Simulation summary

Compound	System	Method	Remark	Result
thermal ALD of Mo on Mo(110) from MoCp2Cl2, then O2, then CH3OH	doses: 10 Pa for 2 s then 100 Pa for 10 s then 100 Pa for 10 s, with 5 s purges	a mean-field microkinetic model on optB88-vdW//rev-vdW-DF2 (worse than guessing on published processes)	this model missed its lab check; the precursor already loosens a ligand as it lands; the model has no sink for the precursor's carbon, so any that stays limits growth; saturation is unsure, as dense layers rebuild the surface; no growth of Mo, with solid MoO2 favoured; that may be false, as this functional puts deposition too far uphill	net number of Mo atoms deposited per unit area per cycle at 300 °C 0.00 atoms/nm²; net number of Mo atoms deposited per unit area per cycle at 400 °C 0.00 atoms/nm²
MoF5/Si3H8 thermal ALD of MoSi2 on Mo/Si-terminated tetragonal MoSi2(110)	doses: 10 Pa for 2 s then 100 Pa for 10 s, with 5 s purges	a mean-field microkinetic model on optB88-vdW//rev-vdW-DF2 (worse than guessing on published processes)	this model missed its lab check; growth from the precursor alone may be false; some by-products' volatility is assumed; self-limited growth; the outcome rests on a by-product's vapour pressure, which is very unsure	net number of Mo atoms deposited per unit area per cycle at 200 °C 6.8 atoms/nm²; net number of Si atoms deposited per unit area per cycle at 200 °C 14 atoms/nm²